Computed values

N_O in amorphous In-Zn oxide (In:Zn = 1:2) was studied in DD-PBE0 (remark: a learned potential made the glass; not checked against measurements, and a related check on crystals missed; a single hole may be bound too weakly), where its site-to-site standard deviation of the +1/0 thermodynamic transition level equals 0.41 eV and its standard deviation across defect sites of the +1/0 thermodynamic transition level measured from the valence band edge equals 0.42 eV.